formula & symmetry & theory & calculated band gap with spin-orbit coupling [eV] \\
\hline
In2TiTa2S6 & C2/m & HSE06 & 0.00 \\
Ta$_4$MoS$_{10}$ & Cm & r²SCAN+rVV10 & 0.00 \\
Sr2Pd4InSb3 & P-4m2 & r²SCAN & 0.00 \\
Na$_4$Bi$_3$InS$_8$ & R$\bar{3}$m & HSE06 & 1.84 \\
Zr5InSn3 & P63/mcm & r²SCAN & 0.00 \\
ZrPt$_6$Ga & P4/mmm & r²SCAN & 0.00 \\
Mg$_4$IrIn & C2/c & r²SCAN & 0.00 \\
HfVSe4 & P2/m & r²SCAN+rVV10 & 0.00 \\
Ta$_4$GeC$_2$S & P$\bar{6}$m2 & r²SCAN & 0.00 \\
ScTa$_4$S$_8$ & P6$_3$/mmc & HSE06 & 0.00 \\
VW & P2$_1$/m & r²SCAN & 0.00 \\
Li2CdSn & F-43m & HSE06 & 0.00 \\
VW$_2$Ir$_3$ & Pmmm & r²SCAN & 0.00 \\
SrMgPt$_2$Ge$_2$ & P$\bar{3}$m1 & r²SCAN & 0.00 \\
VPd$_6$Au$_3$ & P2$_1$/m & r²SCAN & 0.00 \\
Ag$_4$TeS & C2/c & r²SCAN & 0.00 \\